At the r²SCAN+D3(BJ) level, a 2D form of monoclinic HfNbS2Te2 (space group P2/m) (1-layer-thick film) shows a ΔHf of -1.04 eV/atom. At the vdW-DF-cx level, tetragonal Fe-Pt-Ni compound Fe3Pt2Ni (space group P4/mmm) (remark: doubtful: it includes the strain energy of another functional's geometry) shows a ΔHf of -0.13 eV/atom. According to PET-OMAD-S (machine-learned potential), cubic K4I3Cl (space group Pm-3m) has a ΔHf of -1.65 eV/atom. According to MACE-MPA-0 (machine-learned potential), orthorhombic Zr6N2O (space group Pnnm) has a ΔHf of -1.44 eV/atom. According to DFT-LDA, ZrCoGa (space group P-62m) (remark: doubtful: it includes the strain energy of another functional's geometry) has a ΔHf of -0.65 eV/atom. At the DFT-LDA level, CaSn2S4 (space group Ama2) (remark: doubtful: it includes the strain energy of another functional's geometry) shows a ΔHf of -0.95 eV/atom. At the GGA-PBEsol level, Ir3Co4 (space group I4/mmm) shows a ΔHf of 0.07 eV/atom. At the PET-OMAD-S (machine-learned potential) level, a 2D form of monoclinic zirconium titanium tin selenide (Zr2TiSn2Se10) (space group C2/m) (1-layer-thick film) (remark: doubtful: it includes the strain energy of another functional's geometry) shows a ΔHf of -0.86 eV/atom. According to rVV10, monoclinic TaSn2SSe5 (space group Cm) has a ΔHf of -0.48 eV/atom. At the r²SCAN+SOC level, Ti2Nb (space group I4/mmm) shows a ΔHf of 0.08 eV/atom. At the DFT-LDA level, Sc3GaAl2N6 (space group Cm) (remark: doubtful: it includes the strain energy of another functional's geometry) shows a ΔHf of -1.68 eV/atom. According to BEEF-vdW, monoclinic lanthanum cobalt silicide (La2CoSi2) (space group C2/m) (remark: doubtful: it includes the strain energy of another functional's geometry) has a ΔHf of -0.62 eV/atom. At the r²SCAN+SOC level, tetragonal Mg-V-Ir compound MgV2Ir3 (space group P4/mmm) (remark: doubtful: it includes the strain energy of another functional's geometry) shows a ΔHf of -0.52 eV/atom. At the DFT-LDA level, trigonal Ge5Si (space group P31m) (remark: doubtful: it includes the strain energy of another functional's geometry) shows a ΔHf of 0.02 eV/atom. According to r2SCAN meta-GGA, rhombohedral silver tin chloride (AgSnCl3) (space group R-3) has a ΔHf of -0.90 eV/atom. According to r2SCAN meta-GGA, orthorhombic HfNb3CN2 (space group Imm2) has a ΔHf of -1.11 eV/atom.